First-principles data

compound, symmetry, case, theory, remark, result
rock-salt HfN, Fm-3m, "(001) surface, 18.0 Å film", r²SCAN, doubtful: it includes the strain energy of another functional's geometry, surface energy 1.65 J/m2
Ti3AgS3, P63/mmc, "(0001) surface, 4.5 Å film", GGA-PBEsol, -, work function 3.75 eV
trigonal Al2InGa3N3P3, "P31m, trigonal", -, r²SCAN, -, lattice constant a 6.123 Å; lattice constant c 5.872 Å
MgHgS2, R3m, "neutral Hg vacancy, 28-atom cell", GGA-PBE, "doubtful: the moment doesn't fit the electron count, so bands are partly filled on this k-mesh", net spin moment of the cell 0.975 μB; largest spin moment on one atom 0.214 μB
rhombohedral ordered Sn0.125Ge0.625Si0.25, "R3m, rhombohedral", -, GGA-PBE, -, lattice constant a 4.095 Å; lattice constant c 40.31 Å
zinc-blende Si0.5Ge0.5(1 1 0) slab, "F-43m, cubic", 21.8 Å layer with hydrogen surface passivation, optB86b-vdW, -, electron affinity 3.76 eV
trigonal CaCd2P2(11-20) slab, "P-3m1, trigonal", 4.3-Å-thick slab, r²SCAN, -, mean distance to the nearest neighbour 2.626 Å; distance between the film's outermost nuclei 2.305 Å; shortest distance between two atoms 2.567 Å
tetragonal FePt2Hg, "P4/mmm, tetragonal", -, GGA-PBE, -, density of states within about 0.4 eV of the Fermi level 0.624 states/eV per atom; spin polarisation near the Fermi level -47.11 %; largest spin moment on one atom 3.097 μB
rhombohedral CdSiAs2(11-20) slab, "R3m, rhombohedral", 6.2-Å-thick slab, LDA, doubtful: it includes the strain energy of another functional's geometry, surface energy 0.47 J/m2
cubic MgLiSn(1 1 0) slab, "F-43m, cubic", 9.0-Å-thick slab, LDA, doubtful: it includes the strain energy of another functional's geometry, surface energy 0.55 J/m2
TaSe2, -, "neutral Ta vacancy in a sheet, 36-atom cell, Ta-rich", MACE-MPA-0 (machine-learned potential), -, defect formation energy 3.56 eV
TiPdGe, P-62m, "(10-10) surface, 15.1 Å film", vdW-DF-cx, doubtful: it includes the strain energy of another functional's geometry, surface energy 2.12 J/m2